At the r2SCAN-D4//ωB97X-D3(BJ) level, the gas-phase dissociative ionization e⁻ + SeCl(NEt2) → Se(NEt2)⁺ + Cl + 2 e⁻ (remark: not checked against measurements) shows a thermodynamic threshold energy at 0 K of 10.05 eV.
According to r2SCAN-D4//ωB97X-D3(BJ), the gas-phase dissociative electron attachment e⁻ + Ni(allyl)(hfac) → Ni(allyl) + hfac⁻ (hfac: hexafluoroacetylacetonato) (remark: not checked against measurements) has a thermodynamic threshold energy at 0 K of 1.30 eV.
According to CCSD(T)//ωB97X-D3(BJ), the gas-phase dissociative electron attachment e⁻ + CoCp(N2) → Co(N2)⁻ + Cp (remark: not checked against measurements; some of this molecule's thresholds have a large triples correction; spin-contaminated) has a thermodynamic threshold energy at 0 K of 3.16 eV.
According to ωB97M-V//ωB97X-D3(BJ), the gas-phase DEA pathway of Mn(SiH3)(CO)5 with Mn(CO)5⁻ as the ionic fragment and SiH3 as the neutral fragment (remark: not checked against measurements; far from the other functionals; the double hybrid and the other functionals disagree) has a thermodynamic threshold energy at 0 K of 0.46 eV.
According to PBE0-D3(BJ)//ωB97X-D3(BJ), the gas-phase dissociative ionization e⁻ + Sn(OH)(iPr-amd) → Sn(iPr-amd) + OH⁺ + 2 e⁻ (iPr-amd: N,N'-diisopropylacetamidinato) (remark: not checked against measurements) has a thermodynamic threshold energy at 0 K of 16.73 eV.
According to PBE0-D3(BJ)//ωB97X-D3(BJ), the gas-phase ion-pair formation e⁻ + AsH2(hmds) → AsH(hmds)⁺ + H⁻ + e⁻ (hmds: bis(trimethylsilyl)amido) (remark: not checked against measurements) has a thermodynamic threshold energy at 0 K of 8.82 eV.
At the r2SCAN-D4//ωB97X-D3(BJ) level, the gas-phase ion-pair formation e⁻ + Ru(acac)2(cod) → Ru(acac)2⁻ + cod⁺ + e⁻ (acac: acetylacetonato, cod: 1,5-cyclooctadiene) (remark: not checked against measurements) shows a thermodynamic threshold energy at 0 K of 9.54 eV.
At the PBE0-D3(BJ)//ωB97X-D3(BJ) level, the gas-phase dissociative electron attachment e⁻ + Cu(OH)(iPr-amd) → Cu(OH) + iPr-amd⁻ (iPr-amd: N,N'-diisopropylacetamidinato) (remark: not checked against measurements) shows a thermodynamic threshold energy at 0 K of 1.11 eV.
According to PBE0-D3(BJ)//ωB97X-D3(BJ), the gas-phase dissociative ionization e⁻ + CrO2Et2 → Cr(O)Et2⁺ (rearranged) + O + 2 e⁻ (remark: not checked against measurements; the double hybrid and the other functionals disagree) has a thermodynamic threshold energy at 0 K of 12.12 eV.
According to CCSD(T)//ωB97X-D3(BJ), the gas-phase dissociative ionization e⁻ + Hdmamp → dmamp⁺ (rearranged) + H + 2 e⁻ (parent molecule: 1-dimethylamino-2-methyl-2-propanol, dmamp: 1-dimethylamino-2-methyl-2-propoxyl radical) has a thermodynamic threshold energy at 0 K of 9.11 eV.
According to ωB97M-V//ωB97X-D3(BJ), the gas-phase ion-pair formation e⁻ + MnCp(CO)2(NH3) → Mn(CO)2(NH3)⁺ + Cp⁻ + e⁻ (remark: not checked against measurements) has a thermodynamic threshold energy at 0 K of 7.40 eV.
According to CCSD(T)//ωB97X-D3(BJ), the F⁻ + Ir(CO)3⁺ ion-pair channel of gas-phase IrF(CO)3 under electron impact (remark: not checked against measurements) has a thermodynamic threshold energy at 0 K of 8.98 eV.
At the CCSD(T)//ωB97X-D3(BJ) level, the gas-phase dissociative ionization e⁻ + Mo(EtCp) → Mo⁺ + EtCp + 2 e⁻ (remark: not checked against measurements) shows a thermodynamic threshold energy at 0 K of 9.39 eV.
According to r2SCAN-D4//ωB97X-D3(BJ), the gas-phase dissociative ionization e⁻ + SbCl2(NEt2) → SbCl(NEt2)⁺ + Cl + 2 e⁻ (remark: not checked against measurements) has a thermodynamic threshold energy at 0 K of 10.06 eV.
At the r2SCAN-D4//ωB97X-D3(BJ) level, the gas-phase dissociative electron attachment e⁻ + TaCl4(Me-amd) → TaCl3(Me-amd) + Cl⁻ (Me-amd: N,N'-dimethylacetamidinato) (remark: not checked against measurements) shows a thermodynamic threshold energy at 0 K of 0.49 eV.
According to CCSD(T)//ωB97X-D3(BJ), the gas-phase dissociative electron attachment e⁻ + Ge(allyl)Me3 → GeMe3⁻ + allyl (remark: not checked against measurements) has a thermodynamic threshold energy at 0 K of 1.62 eV.
At the CCSD(T)//ωB97X-D3(BJ) level, the gas-phase dissociative ionization e⁻ + WF4Cl2 → WF4Cl + Cl⁺ + 2 e⁻ (remark: not checked against measurements; some of this molecule's thresholds have a large triples correction) shows a thermodynamic threshold energy at 0 K of 15.77 eV.
According to PBE0-D3(BJ)//ωB97X-D3(BJ), the gas-phase ion-pair formation e⁻ + Ge(NMe2) → Ge⁻ + NMe2⁺ (rearranged) + e⁻ (remark: not checked against measurements) has a thermodynamic threshold energy at 0 K of 7.71 eV.
According to CCSD(T)//ωB97X-D3(BJ), the gas-phase dissociative ionization e⁻ + Te(NH2)(NHtBu) → Te(NH2)⁺ + NHtBu + 2 e⁻ (remark: not checked against measurements; a ground state's spin is unsure) has a thermodynamic threshold energy at 0 K of 10.34 eV.
At the r2SCAN-D4//ωB97X-D3(BJ) level, the gas-phase dissociative ionization e⁻ + Ge(NH2)(dmamp) → Ge(dmamp)⁺ + NH2 + 2 e⁻ (dmamp: 1-dimethylamino-2-methyl-2-propoxo) (remark: not checked against measurements) shows a thermodynamic threshold energy at 0 K of 8.56 eV.
According to B2GP-PLYP-D3(BJ)//ωB97X-D3(BJ), gas-phase dissociative electron capture by ScCl3(py) giving ScCl2(py)⁻ and atomic Cl (py: pyridine) (remark: not checked against measurements; a ground state's spin is unsure) has a thermodynamic threshold energy at 0 K of 4.22 eV.
According to CCSD(T)//ωB97X-D3(BJ), the gas-phase dissociative ionization e⁻ + AlCl2(NEt2) → AlCl2 + NEt2⁺ (rearranged) + 2 e⁻ (remark: not checked against measurements) has a thermodynamic threshold energy at 0 K of 9.17 eV.
According to r2SCAN-D4//ωB97X-D3(BJ), the gas-phase dissociative electron attachment e⁻ + Pt(C2Me2)(CO)2 → Pt(C2Me2)(CO)⁻ + CO (C2Me2: 2-butyne) (remark: not checked against measurements) has a thermodynamic threshold energy at 0 K of 0.71 eV.
According to B2GP-PLYP-D3(BJ)//ωB97X-D3(BJ), the gas-phase ion-pair formation e⁻ + WO(NMe2) → WO⁻ + NMe2⁺ (rearranged) + e⁻ (remark: not checked against measurements) has a thermodynamic threshold energy at 0 K of 8.49 eV.